{"compound": "InSb", "space_group": "Cmcm", "system": "shear strain of +1.5% between the [010] and [100] directions", "method": "r²SCAN", "mean nearest-neighbour (NN) spacing [Å]": 2.967, "smallest first-neighbour distance of antimony [Å]": 2.856, "maximum first-shell Sb–neighbour separation r_max [Å]": 4.059}
{"compound": "Ga3Al5As3Sb5", "space_group": "R3m", "method": "PET-OMat-S (machine-learned potential)", "minimum optical phonon frequency ω_min at the Γ point (imaginary modes negative) [cm⁻¹]": 25.36}
{"compound": "TlVS2O8", "space_group": "C2/m", "method": "PBEsol", "volume [Å³/atom]": 14}
{"compound": "Ba2Pd2TeSeO12", "space_group": "C2", "system": "on the lattice of Ca2Pd2TeSeO12", "method": "r²SCAN", "orientationally averaged effective hole mass (harmonic average) [m_0]": 1.962}